Simulation summary

HSE06 ΔSCF on r2SCAN+rVV10 geometries gives a Mo atom (bonded to 6 F) of gaseous molybdenum hexafluoride (MoF6) (isolated molecule) (remark: its lab check passed, but lacked some of these elements; functionals disagree widely; less sure for a transition metal in a compound) a core-level Mo 3d5/2 binding-energy shift (relative to Mo bonded to 6 C in gaseous hexacarbonylmolybdenum) of 9.98 eV.